First-principles data

1. GeSi7 (P-43m, No. 215): r²SCAN, of the electrons alone, at long wavelengths double refraction 0.000, refr. index 3.469
2. chalcopyrite-type BeP2Si (110): r²SCAN+rVV10 E_vac − E_VBM 5.85 eV